Calculated properties

[rev-vdW-DF2] loss of one Cl atom from adsorbed Al(C₂H₅)Cl to the surface, forming Al(C₂H₅)* and Cl*, on Al-terminated Ni₂Al₃(10-11): r(Al···Cl) of the scissile bond in the transition structure = 2.77 Å, magnitude of the imaginary vibrational wavenumber at the saddle point, slab kept rigid = 26 cm-1, net charge on the adsorbate at the saddle point (Bader partitioning) = -0.45 e, change in forward activation energy on including zero-point energy = 0.00 eV